gaseous TaO2Cl⁺, doublet, cation of: chlorodioxotantalum / ωB97X-D3(BJ) / highest Hirshfeld spin population on one O atom 0.85 / Hirshfeld spin population on the Cl atom 0.00
bare Si(100), with buckled dimers (p(2×2)), band of the antisymmetric C-H stretch of CH3 bonded to N (the lower in wavenumber of 2 such; 2 modes per cell) at the reacting site after the step SiMe3(NMe2) → SiMe3* + NMe2*, 1.2 nm² cell / GGA-PBEsol (remark: not checked against measurements; the product may have lower forms; rough, from few k-points) / infrared intensity (per cell, summed over both in-plane directions) 120 km/mol
amorphous In-Ga-O with In:Ga = 3:1, In atom (bonded to 6 O; 3.10 Å from the defect) at an O vacancy holding one H (charge +1; as H on metal; the missing O was bonded to 1 In and 2 Ga; nearest metals Ga at 1.8 Å, Ga at 2.2 Å, In at 2.3 Å, In at 3.2 Å and Ga at 3.2 Å) / HSE06 on r2SCAN geometries (remark: such values missed their lab check, which had only other elements; a learned potential made the glass) / quadrupole coupling C_Q of ¹¹⁵In -307 MHz
free-standing (011) slab of polar orthorhombic (Pca21) Hf<sub>0.5</sub>Zr<sub>0.5</sub>O<sub>2</sub> with 8 cation layers, polar axis c, Hf and Zr in alternate planes, with 3 NH3 taken up on each face per 37 Å² cell / one-shot HSE06 on r2SCAN+rVV10 orbitals and geometries (remark: not checked against measurements; some molecules are loosely bound and turn easily; sensitive to the arrangement of H; the k-mesh can miss a band edge) / ionisation energy (polarization's positive face) 4.30 eV / ionisation energy (polarization's negative face) 5.23 eV / electron affinity (polarization's positive face) 0.76 eV / electron affinity (polarization's negative face) 1.69 eV / theoretical band gap (counting any surface states) 3.54 eV
Si–Si backbond rupture by OH⁻ in an aqueous medium at a Si(100) site modeled as SiH<sub>2</sub>-Si on an edge of a Si10 cage with H termination, 3 further explicit waters, etchant at 1 mol/L, associative path / ωB97M-V/C-PCM//B3LYP-D4 (remark: this method missed its lab check) / Gibbs energy barrier at 25 °C (largest rise from the reactants or any minimum reached first) 45.2 kJ/mol / log10 of the Eyring rate per bond in s⁻¹ (25 °C, 1 mol/L of etchant) 4.9
beta-silicon nitride [No. 176], Li incorporated on the Si sublattice, charge -3, no free-carrier scattering, 1e20 defects/cm³, averaged over directions / r2SCAN + T-matrix and Boltzmann transport (remark: this method missed its lab check on dopants that give free carriers; the defect's scattering is probably a little low; this method makes the pure crystal's conductivity far too high; a defect's relative effect may be much too large) / reduction of the lattice thermal conductivity at 300 K 48 %
MoF(ads) on Mo(110) / optB88-vdW//rev-vdW-DF2 (remark: the same calculation in rev-vdW-DF2 missed its lab check) / formation energy (against Mo(s), HF(g) and H2(g)) -0.49 eV
Si + Ag system (two neutral atoms in free space), lowest electronic state found, classical scattering by the repulsive part of the potential, by centre-of-mass energy / scalar-relativistic LDA (remark: not checked against measurements) / momentum-transfer cross section (at 100 eV) 3.63 Å² / momentum-transfer cross section (at 300 eV) 2.28 Å² / momentum-transfer cross section (at 1000 eV) 1.16 Å² / momentum-transfer cross section (at 3000 eV) 0.558 Å²
gas-phase ion-pair dissociation e⁻ + PFCl → PCl⁺ + F⁻ + e⁻ / r2SCAN-D4//ωB97X-D3(BJ) (remark: not checked against measurements) / thermochemical threshold energy at 0 K 10.86 eV
4H-SiC [P63mc], Mg on Si's site, on the quasi-cubic site of Si, net spin 1 μB at charge -1 and 0 μB at charge -2 / HISS (remark: such values missed their lab check) / emission width at 0 K (electron capture at charge -1) 0.48 eV / emission width at 0 K (hole capture at charge -2) 0.42 eV
clean Cu(111), reaction RuO4 → RuO3* + O* at a full inhibitor layer of 1,2,4-triazole (bound by triazole → C2H2N3* + ½ H2; 5.4 per nm²), less one molecule per cell,, 1.48 nm² cell / optB88-vdW//r2SCAN+rVV10 (remark: not checked against measurements; the inhibitors move aside, over an unknown barrier) / reaction energy (from the separated reactants to the adsorbed products) -1.64 eV
ZrCp2 adsorbed on Si-terminated ZrSi2(021) (axes c < a < b) / rev-vdW-DF2 / net Bader charge on the adsorbate 0.65 e / work function change on adsorption (one adsorbate per 1.53 nm²) -1.04 eV / highest harmonic wavenumber of the adsorbate 3153 cm-1
SiH<sub>3</sub>SiHSiH<sub>3</sub> on (010)-oriented NiSi with a mixed Ni/Si terminating layer (crystal axes chosen so that b < a < c) / RPBE//rev-vdW-DF2 (remark: the same calculation in rev-vdW-DF2 missed its lab check; the surface itself rearranges; a bond is so stretched that an adsorbate may be little more than its pieces; some starts fell apart, so it may be short-lived) / formation energy (against SiH4(g) and H2(g)) -0.58 eV
the gas-phase protolysis RhCl(PF3)2 + HCOOH → Rh(HCOO)(PF3)2 + HCl / ωB97M-V//ωB97X-D3(BJ) (remark: this method missed its lab check on activation energies; the saddle lies below the separated products) / activation enthalpy at 298 K (from separated reactants, singlet path) -35.0 kJ/mol
gas-phase dissociative ionization e⁻ + pyrazine → C4H3N2⁺ (SMILES [c]1cnccn1) + H + 2 e⁻ / B2GP-PLYP-D3(BJ)//ωB97X-D3(BJ) (remark: this method's mean absolute error is over its lab check's limit) / thermochemical threshold energy at 0 K 12.45 eV
the first intermediate in the aqueous cleavage of the Si-Si bond of SiH3-SiH3 (a cluster model of silicon) by F⁻, 3 further explicit waters, etchant at 1 mol/L, associative path; at this point: adduct / ωB97M-V/SMD//B3LYP-D4 / Si-Si Wiberg bond order (bond to the leaving group) 0.98 / intrinsic atomic orbital charge on the central Si 0.56 e / intrinsic atomic orbital charge on the leaving Si 0.32 e / Si-F Wiberg bond order (new bond) 0.27
aluminum arsenide [No. 216], intrinsic stacking fault (ISF) on (111), with 10×10²⁰ free holes per cm³ / LDA on r2SCAN geometries (remark: not checked against measurements) / fault energy 15.8 mJ/m²
a-InGaZnO<sub>4</sub> (low density, 5.24 g/cc), O atom (bonded to 2 Ga and 1 Zn; 3.71 Å from the defect) at interstitial H (charge +1; as a hydroxyl; nearest metals Ga at 2.5 Å, Zn at 2.5 Å, Zn at 2.9 Å, In at 3.1 Å and In at 3.4 Å) / LAK on r2SCAN geometries (remark: such values missed their lab check; a learned potential made the glass) / quadrupole coupling C_Q of ¹⁷O 3.43 MHz
AlNb<sub>2</sub>C MAX phase [No. 194], (11-20) top surface, current in that plane and perpendicular to [1-100], single crystal with fully diffuse surfaces / r2SCAN + a Boltzmann size-effect model (remark: not checked against measurements; its bulk resistivity comes from a calculation that missed its lab check) / thin-film resistivity at 295 K (5 nm thick) 107 μΩ cm / thin-film resistivity at 295 K (10 nm thick) 83.7 μΩ cm / thin-film resistivity at 295 K (20 nm thick) 71.1 μΩ cm
reaction [Ga(H<sub>2</sub>O)<sub>6</sub>]³⁺ + C<sub>3</sub>H<sub>6</sub>NO<sub>3</sub>⁻ ⇌ [Ga(C<sub>3</sub>H<sub>6</sub>NO<sub>3</sub>)(H<sub>2</sub>O)<sub>4</sub>]²⁺ + 2 H<sub>2</sub>O in aqueous solution, ligand, in any protonation state: L-serinate / r2SCAN-D4/SMD//B3LYP-D4 with 12 explicit outer waters (remark: the same calculation in ωB97M-V/SMD missed its lab check; the method's mean absolute error on like measurements is 1.9 log units) / log10 of the binding constant at 25 °C 9.5
amorphous indium gallium zinc oxide with an atomic ratio of In:Ga:Zn = 1:1:2, In atom (bonded to 5 O; 3.95 Å from the defect) at interstitial H (charge -1; as a hydroxyl; nearest metals Zn at 2.3 Å, Zn at 2.4 Å, In at 2.5 Å, Ga at 2.6 Å and Ga at 2.8 Å) / LAK on r2SCAN geometries (remark: such values missed their lab check, which had only other elements; a learned potential made the glass; it may ionize in a larger cell; metals trap two of the electrons, and in HSE06 such forms are almost never as stable as charge +1; the sign means little, as η is near 1) / quadrupole coupling C_Q of ¹¹⁵In -134 MHz
gaseous HfCl(OEt)⁺, doublet, cation of: chloro(ethoxo)hafnium / ωB97X-D3(BJ) / Hf-Cl distance 2.264 Å / Hf-O distance 1.819 Å / Cl-Hf-O angle 111 degrees
aqueous SiF<sub>3</sub>-SnH<sub>3</sub> + F⁻ reaction (Si–Sn cleavage, SiGeSn cluster model), 3 further explicit waters, etchant at 1 mol/L, associative path / PBE0-D3(BJ)/SMD//B3LYP-D4 (remark: this method missed its lab check; the change with temperature is unreliable; rough, as its top isn't a saddle) / log10 of the Eyring rate per bond in s⁻¹ (80 °C, 1 mol/L of etchant) 6.8
oxygen-vacancy–nitrogen complex near the interface of an amorphous Al<sub>2</sub>O<sub>3</sub> film on amorphous InGaZnO<sub>4</sub>, 0.7 Å into the amorphous InGaZnO4 from interface 2 / HISS (remark: one site in one model; the glass itself may hold the carrier; the same calculation in HSE06 missed its lab check) / transition level above valence band of amorphous InGaZnO4 (+1/0) 2.57 eV / transition level above valence band of amorphous InGaZnO4 (0/-1) 2.91 eV